Calculated properties

We ran DFT-r2SCAN on KGaO₂ (Cmce) and found that its calculated lowest direct bandgap is 3.47 eV. We ran r2SCAN+rVV10 on ZnBeF₄ (I4₁/a) and found that its atomic volume is 9.2 Å³/atom. When Mg₂ZnP₂ (P3m1) is calculated with r2SCAN+rVV10, the magnetic moment per atom is 0.00 μB/atom. When GdRu₄Ge₄Sb₂ (I4̄2m) is calculated with DFT-r2SCAN, the K0 is 150 GPa. When CaNpF6 (Pmn21) is calculated with the learned potential PET-OMATPES, at its own relaxed structure and not DFT's, the MLIP equilibrium volume V0 is 12.73 Å³/atom, the formation energy after relaxation with a machine-learned potential only is -4.144 eV atom⁻¹ and the E_hull (ML potential only, no DFT relaxation) is -110 meV/atom. We ran DFT-r2SCAN on Ca₂MnNiSi₂ (P4/nmm) and found that its ρ is 3.55 g/cm3, its decomposition energy (negative if stable) is 13 meV/atom, its cohesive energy of the solid is 4.11 eV atom⁻¹ and its N(EF) is 0.46 per eV per atom. When CsTaBr6 (F-43m) is calculated with DFT-HSE06, the calculated lowest direct bandgap is 2.87 eV. When Ca3B10C4 (Amm2) (no spin) is calculated with DFT-r2SCAN, the formation energy per atom is -0.36 eV atom⁻¹.